Calculated properties

Q: What does rev-vdW-DF2 give for a two-dimensional (2D) nanosheet of SnO (Pmn2₁) (2 layers)?
A: The effective mass of electrons is 0.45 m_e.

Q: What does GGA-PBEsol give for C15b ZrNi₅ (remark: doubtful)?
A: The mean density of states in a window of roughly ±0.4 eV centred on E_F is 1.163 states/eV per atom and the spin polarization around the Fermi energy is -13.36 %.

Q: What does r²SCAN+rVV10 give for Mn_{Zr} in B2 ZrRu (Pm-3m) (1 in 16)?
A: The substitution energy is 0.94 eV.

Task: estimate the GGA-PBE result for a film, in (100) orientation, of Fe₂Co₅ (about 8 Å thick ({310} on the underlying cubic axes)).
Answer: a 3.532 angstrom, unit-cell edge length b 5.638 angstrom, average nearest-neighbour interatomic distance 2.417 angstrom and height difference Δz between the highest and lowest atoms 6.940 angstrom

Task: estimate the GGA-PBE result for InAlGa₂O₆ (Cm) (remark: doubtful: it includes the strain energy of another functional's geometry).
Answer: formation energy from the elements -1.98 eV per atom

Task: estimate the PW91 result for CsCl-type RuSi.
Answer: mean density of states in a window of roughly ±0.2 eV centred on E_F 0.127 states/eV per atom

Q: What does revTPSS give for the BaSrF₂Cl₂(110) surface (Imma) (6.5 Å film) (remark: doubtful: it includes the strain energy of another functional's geometry)?
A: The γ_surf is 0.44 J m⁻².

Q: What does PBE+D3(BJ) give for a two-dimensional (2D) nanosheet of CdI2-type PtSe₂ (3 layers)?
A: The workfunction is 4.64 eV.